Simulation summary

formula, space group, functional, (ρλ)_max (worst transport axis) [×10⁻¹⁶ Ω m²]
Ni2 Pt3 Ru4, C2/m, DFT-r2SCAN, 16.8
Cr1 Mo1 Ta4, P4/mmm, DFT-r2SCAN, 27.0
NbCoAl, Amm2, DFT-r2SCAN, 45.4
Al1 La1 Sc2, P4/mmm, DFT-r2SCAN, 23.2